Computed values

Calculations on the 193Ir Mössbauer spectrum of Mg3Ir4Si (I4/mmm) with DFT (r2SCAN) yield an Ir isomer shift relative to Ir metal of -0.46 mm/s.

With DFT (r2SCAN), we obtain for Co2RhIr2 (P-3m1, no. 164) a Drude plasma frequency of 6.58 eV, an rms Fermi velocity ⟨v_F²⟩^(1/2) of 4.65 ×10⁵ m/s, an electrical resistivity times electron MFP of 6.02 ×10⁻¹⁶ Ω m², a min. plasma freq. of 4.81 eV, an ω_p,max of 7.31 eV and a ρ × λ (best axis) of 5.11 ×10⁻¹⁶ Ω m².

With DFT (r2SCAN), we obtain for the 193Ir Mössbauer resonance in Ba3BiIr2O9 (C2/c, no. 15) an Ir isomer shift relative to Ir metal of -0.50 mm/s.

Calculations on Sc3Ni8Ga4 (Fm-3m) with DFT (r2SCAN) yield an ε′(633 nm) of -7.1 and an imaginary dielectric function ε_2(633 nm) of 17.